Simulation summary

| Compound | Symmetry | Case | Theory | Remark | Formation energy [eV atom⁻¹] | observed |
|---|---|---|---|---|---|---|
| TaNbV2Cr2 | Imm2 | 1/1 superlattice | PBEsol | - | -0.1 | - |
| CaPd2GeSi | P4/nmm | - | MACE-MPA-0 (machine-learned potential) | - | -0.7 | - |
| ScAlTe2 | P-3m1 | 4/4 superlattice | r²SCAN | - | -0.8 | - |
| Ba3Sr3Sn2O2 | R-3m | 1/1 superlattice | PBEsol | - | -1.5 | - |
| Nb2Ta2Co6AgIr | R3m | 1/1 superlattice | r²SCAN+rVV10 | doubtful: it includes the strain energy of another functional's geometry | 0.1 | - |
| Ti2Fe3As2 | R3m | - | MS2 | doubtful: it includes the strain energy of another functional's geometry | -0.5 | - |
| HfIr | P4/mmm | - | HSE06 | doubtful: it includes the strain energy of another functional's geometry | -1.1 | HfIr (phase not stated): formation enthalpy = -196.1 kJ/mol (crystal structure not reported) |
| Ta4MnP | P4/mcc | - | optB86b-vdW | doubtful: it includes the strain energy of another functional's geometry | -0.4 | - |
| Cu3Li | Pm-3m | - | LDA | doubtful: it includes the strain energy of another functional's geometry | 0.0 | - |
| CrIrCo | P21/m | - | MACE-MPA-0 (machine-learned potential) | - | -0.1 | - |
| Hg5ZnS2Te4 | P3m1 | - | vdW-DF3-opt2 | - | -0.1 | - |
| Ba2MoWO8 | P2/c | 2/2 superlattice | PBEsol | - | -2.6 | - |
| Sc2AsSb | R-3m | - | PBEsol | - | -1.2 | - |
| SrCdBiH | P4/nmm | - | PET-OMAD-S (machine-learned potential) | - | -0.5 | - |
| Hg3ZnSeSTe2 | P3m1 | 2/2 superlattice | PBEsol | - | -0.2 | - |
| ScGaNb2O8 | P-1 | 2/2 superlattice | r²SCAN | - | -3.0 | - |